Crystal; Space group; System; Functional; Result
orthorhombic CaSc2TeO7; Cmcm, orthorhombic; Cl at an interstitial site (Cl_i); r2SCAN, against HSE06's band edges; "donor ionization energy ΔED from the conduction band edge 1.27 eV; acceptor level position above Ev 2.64 eV; ionization energy of the deepest defect level, measured from the nearer band edge 1.27 eV"
cubic La2Th2O7; Fd-3m, cubic; -; r2SCAN+rVV10; net spin moment 0.00 μB per atom
monoclinic BaAg3Sb2; C2/m, monoclinic; -; r2SCAN+rVV10; bulk elastic modulus 57 GPa
monoclinic AgCdZnTe3; C2/m, monoclinic; -; r2SCAN+rVV10; bulk elastic modulus 39 GPa
monoclinic Zn3TeS2; Cc, monoclinic; -; HSE06; formation energy -0.81 eV/atom
rhombohedral NaLi13Cu7Sn7; R3m, rhombohedral; -; r2SCAN+rVV10; "density ρ 5.30 g cm⁻³; E_compound − E_competing phases 27 meV/atom; cohesive energy (E_coh) 2.99 eV/atom; density of states at the Fermi level 0.26 per eV per atom"
orthorhombic Pt2CuB; Cmcm, orthorhombic; -; r2SCAN; mean atomic volume 12.4 A^3/atom
tetragonal LiIr4Al3; I4/mmm, tetragonal; -; r2SCAN+rVV10; net spin moment 0.00 μB per atom
tetragonal TiTaN2; P4/mmm, tetragonal; (110) surface plane; r2SCAN; WF 2.85 eV
HfTaAuN; P-3m1; -; r2SCAN; bulk elastic modulus 202 GPa
trigonal Na2TlPt3Ir3B7N7Te12; P3, trigonal; -; r2SCAN+rVV10; formation energy -0.78 eV/atom
Mg4Be7SiTe12; P1; -; HSEsol; net spin moment 0.00 μB per atom